DFT results

| Crystal | Space group | System | Method | E$_{form}$ [eV] |
|---|---|---|---|---|
| Sc5PS4 | Immm | neutral S interstitial, 30-atom cell, from the pure elements | DFT-PBEsol | 3.0 |